DFT results

bare W(110), MoO2Cl2 adsorbed on a full inhibitor layer of (dimethylamino)trimethylsilane (bound by SiMe3(NMe2) → SiC5H14N* + ½ H2; 2.0 per nm²), less one molecule per cell,, 1.48 nm² cell by transition-state theory on rev-vdW-DF2//r²SCAN+rVV10 (remark: not checked against measurements; the adsorbed precursor has a lower state, perhaps behind a barrier; with estimated vibrations) -> Arrhenius activation energy E$_a$,des for desorption of the intact molecule, T = 400 °C 4.47 eV, log10 of the first-order rate constant for molecular desorption in s⁻¹ at 250 °C -25.1, log10 of the first-order rate constant for molecular desorption in s⁻¹ at 400 °C -15.5, log10 of the first-order rate constant for molecular desorption in s⁻¹ at 550 °C -9.4
amorphous form of InGaZnO$_4$, Ga atom (bonded to 4 O; 3.65 Å from the defect) at an O vacancy holding one H (charge +1; as H on metal; the missing O was bonded to 1 In, 1 Ga and 2 Zn; nearest metals Ga at 1.9 Å, In at 2.3 Å, Zn at 2.6 Å, Zn at 3.1 Å and In at 3.6 Å) by r2SCAN (remark: not checked against measurements; a learned potential made the glass; includes a lasting rearrangement of the glass; without the cell's charged background, about 0.2 eV higher per unit of positive charge; with the core hole its sign may differ) -> Ga 1s binding energy shift in the initial-state approximation, relative to the Ga mean in the pristine film 0.01 eV, initial-state ΔBE(Ga 1s) vs. the same atom without the defect 0.03 eV
a free-standing (101) film of 8 cation layers cut from polar orthorhombic (Pca21) HfO2, polar axis c, with 2 × (OH⁻ added on the positive face and H⁺ added on the negative face) per 36 Å² cell by one-shot HSE06 on r²SCAN+rVV10 orbitals and geometries (remark: not checked against measurements; sensitive to the arrangement of H; the k-mesh can miss a band edge) -> ionization energy at the positive polar face 6.02 eV, E$_{vac}$ − E$_{VBM}$ at the negative polar surface 6.02 eV, P+ surface electron affinity 1.22 eV, electron affinity E$_{vac}$ − E$_C$ on the side with negative bound polarization charge 1.22 eV, calculated energy gap (counting any surface states) 4.80 eV
Al (Fm-3m), Ge on Al's site at the 1/2⟨110⟩ edge dislocation, Burgers vector 1/2⟨110⟩, line along ⟨112⟩, glide plane (111), one defect per 9.8 Å of line by RPBE on PBEsol geometries (remark: the same calculation in r2SCAN missed its lab check) -> defect–dislocation binding energy, positive for attraction 0.15 eV
MoO$_2$Br$_2$ on the (321) surface of molybdenum by RPBE//rev-vdW-DF2 (remark: the same calculation in rev-vdW-DF2 missed its lab check on binding energies; some starts fell apart, so it may be short-lived) -> Gibbs adsorption energy within the harmonic approximation at 200 °C and 10 Pa -2.99 eV, Gibbs adsorption energy within the harmonic approximation at 300 °C and 10 Pa -2.70 eV, Gibbs adsorption energy within the harmonic approximation at 400 °C and 10 Pa -2.41 eV
HMe-amd adsorbed on Si-terminated CoSi2(111), HMe-amd: N,N'-dimethylacetamidine by optB88-vdW//rev-vdW-DF2 (remark: the same calculation in rev-vdW-DF2 missed its lab check) -> binding energy to the surface (negative if bound) -1.56 eV, E$_f$ [CH$_4$(g)/NH$_3$(g)/H$_2$(g) reference] 2.93 eV
hydroxylated monoclinic ZrO$_2$ ($\bar{1}$11) surface with a bridging OH density of 4.5 nm⁻², H2O adsorbed on a full inhibitor layer of 3-hexyne (bound by hexyne + H* → C6H11*; 3.0 per nm²), surface cell area 1.33 nm², p = 10 Pa by transition-state theory on HSE06-D3(BJ)//r²SCAN+rVV10 (remark: r2SCAN+rVV10 missed its lab check on layers' densities and losses) -> log10(equilibrium coverage) of the molecularly adsorbed species at 250 °C, as a fraction of sites and with reactions neglected -1.7
amorphous Si$_3$N$_4$ surface with 4.3 NH$_2$ and 4.3 NH groups per nm², Si atom (bonded to 3 Cl and Si, and to N of the surface) of intact adsorbed Si2Cl6, surface coverage 0.86 nm⁻² by PBEsol ΔSCF on r²SCAN+rVV10 geometries (remark: its lab check passed, but had no case like this; one small patch, and a learned potential made the glass; the surface is metastable, as it has a lower form) -> Si 2p3/2 binding energy (referenced to the vacuum level of the adsorbate-free surface, calibrated to one measured line) 106.46 eV, Si 2p3/2 CLS relative to the substrate component 1.35 eV
aqueous-phase scission of the Si-C linkage by OH⁻ in the SiF$_3$-CH$_3$ cluster representing an organosilicate low-κ dielectric, no further explicit waters, etchant at 1 mol/L, associative path by B3LYP-D4/C-PCM (remark: this method missed its lab check; with so few waters the separated reactants lie too high, so the etchant seems too reactive) -> G(top) − G(bottom) at 25 °C for the two points that set the ωB97M-V barrier 165.3 kJ/mol
La on Al's site in a stack of amorphous Al2O3 between Ru(0001) electrodes, 8.9 Å from the electrode's outer plane at interface 2, in the amorphous Al2O3, at a site bonded to 4 O, 10.5×10¹³ per cm² by LAK (remark: one site in one model; the defect moves or rebonds away from this site) -> charge state at the electrode Fermi level 0.00 e, electrons donated by the defect to the electrode (Bader) 0.08, atoms-in-molecules (AIM) net charge on the lanthanum atom 2.22 e
the reactant complex of the gas-phase ligand exchange PtCl2(CO)2 + SiH3N(CH3)2 → Pt(N(CH3)2)Cl(CO)2 + SiH3Cl, singlet by r²SCAN-D4//ωB97X-D3(BJ) (remark: not checked against measurements) -> H − H(separated reactants) at 298 K -27.4 kJ/mol
otherwise H-saturated Si(110) surface, band of the bend of SiH bonded to three Si (4 modes per cell) at the reacting site after the step SiH3Cl(g) → SiH3* + Cl* (at two bonded surface atoms (bare Si and bare Si)), slab model with a cell area of 1.3 nm² by rev-vdW-DF2 (remark: not checked against measurements; the product may have lower forms) -> absolute IR intensity A per cell (E-field perpendicular to the surface) 1.8 km/mol
additional In atom in F-doped silica glass (SiOF) with 7% F, q = +2, average of the lowest-energy sites of the cells by r2SCAN (remark: the glass is a bond-switching model) -> Bader effective charge of In, positive for electron loss 1.53 e, net spin magnetization 1 μB
OAc-loss channel giving rearranged [Ge(OAc)]⁻ in gas-phase DEA to Ge(OAc)$_2$ by r²SCAN-D4//ωB97X-D3(BJ) (remark: not checked against measurements) -> thermodynamic threshold energy at 0 K 3.04 eV
amorphous phase of In-Ga-Zn-O with 2:1:1 cation stoichiometry, Ga atom (neighbours O at 1.82, 1.83, 1.84 and 1.89 Å; nearest metal Zn at 3.01 Å), defect-free, melt-quenched sample 3 by LAK ΔSCF on r²SCAN geometries (remark: not checked against measurements; a learned potential made the glass) -> Ga 2p core-level shift (CLS) from the mean Ga binding energy in the pristine film -0.22 eV
single Na atom on freestanding 1H-MoS$_2$ monolayer with two adjacent S column vacancies (four S atoms missing) by rev-vdW-DF2 on r²SCAN+rVV10 geometries (remark: not checked against measurements) -> permeation barrier across the sheet, referenced to the landing site 3.99 eV
SiCl$_2$CH$_2$CHCH$_2$* dissociation into CH$_2$CHCH$_2$* and SiCl$_2$* on the Co/Si-terminated CoSi(100) surface by rev-vdW-DF2 (remark: not checked against measurements) -> surface reaction energy ΔE, each adsorbate in its own cell 0.32 eV
the gas-phase reaction Hf(NMe2)2(OH)2 → Hf(NMe2)(OH)2 + NMe2 by r²SCAN-D4//PBE0-D3(BJ) (remark: not checked against measurements) -> BDE_298 347.9 kJ/mol
wurtzite Al0.83Sc0.17N with Lu on 12.5% of the cation sites, stress-free, one quasi-random Al34Sc8Lu6N48 cell, single domain by LDA (remark: not checked against measurements) -> piezoelectric coefficient e$_{33}$ 2.55 C m⁻², piezoelectric coefficient e$_{31}$ -0.80 C m⁻², piezoelectric coefficient e$_{15}$ -0.28 C m⁻², e$_{31}$,eff of a substrate-clamped thin film -2.43 C m⁻²
bilayer of α-In2Se3 (fourfold side up) on α-In2Se3 (fourfold side down) in AbBcA AcBbA stacking, -4% equibiaxial strain, bottom-up stacking notation, uppercase anions by LDA (remark: not checked against measurements; a layer's own planes slip at some shifts, so it may keep its form only by symmetry) -> E$_{tot}$ − E$_{tot}$(AbBcA BaCcB stacking) 80.00 meV per unit cell, interlayer spacing d (between the facing atomic planes) 3.684 angstrom
formation of Ta(HCl)(NH)Cl$_3$* from Ta(NH$_2$)Cl$_4$* on the N-terminated (10$\bar{1}$1) facet of ε-phase TaN by rev-vdW-DF2 (remark: the barrier may be far too high, as the path may not begin at the reactant's lowest pose) -> nitrogen-hydrogen distance in the activated complex (bond being broken) 1.51 angstrom, Cl–H distance in the transition state, forming bond 1.45 angstrom, abs(ν$_{imag}$) at the TS, rigid slab 552 cm-1, net Bader charge of the adsorbate at the transition state -1.08 e, ΔE$_{ZPE}$‡ for the forward reaction -0.17 eV
gas-phase reaction Sn(MeCp)2 → Sn(MeCp) + MeCp by ωB97M(2)//PBE0-D3(BJ) (remark: not checked against measurements) -> BDE_298 274.7 kJ/mol
Zn-Nb co-doped wurtzite GaN with 8.33% Zn and 4.17% Nb on the cation sites, no applied stress, one SQS realization with cell contents Ga$_{42}$Zn$_4$Nb$_2$N$_{48}$ by r²SCAN+rVV10 -> V per cation 22.95 Å^3, c/a axial ratio 1.625, mean wurtzite internal parameter u 0.3771
BeSe (beryllium selenide) (F$\bar{4}$3m, #216), intrinsic-type stacking fault on the (111) plane, with a periodicity of 51 Å by TASK on r²SCAN geometries (remark: not checked against measurements; a shift away from the gap comes only from the repetition) -> calculated narrowing of the energy gap E$_g$ -0.019 eV, VBM shift relative to the perfect crystal 0.015 eV, CBM shift relative to the perfect crystal 0.034 eV